Simulation summary

| crystal | symmetry | case | method | net Bader charge on S in the ground state [e] | shift in the QTAIM atomic charge of S from its value in the defect-free crystal [e] |
|---|---|---|---|---|---|
| zinc blende ZnS | F-43m | Cl_S-H_i pair, charge 0, atom: S with 4 Zn at 2.31 to 2.33 Å, 2.9 Å from the defect | DFT-r2SCAN | -0.94 | 0.00 |